First-principles data

| crystal | space group | theory | D(EF) with spin-orbit interaction [per eV per atom] |
|---|---|---|---|
| Al3Au7Ca2 | P2/m | r2SCAN | 0.38 |